First-principles data

Q: What does SevenNet-0 (machine-learned potential) give for tetragonal Y5Ga in P4/mmm?
A: The lowest optical phonon at the zone centre (negative if imaginary) is 29.49 cm⁻¹.

Task: estimate the HSE06 result for Y2ZrP3 in I4/mmm (+0.5% biaxial strain in the (001) plane).
Answer: lowest optical phonon at the zone centre (negative if imaginary) 106.4 cm⁻¹

Q: What does rev-vdW-DF2 give for orthorhombic antimony monohydride (SbH) in Ama2?
A: The lowest optical phonon at the zone centre (negative if imaginary) is 42.49 cm⁻¹.

Q: What does r2SCAN give for Y2In in P63/mmc (+2.4% uniaxial strain along [1-100])?
A: The lowest optical phonon at the zone centre (negative if imaginary) is 68.55 cm⁻¹.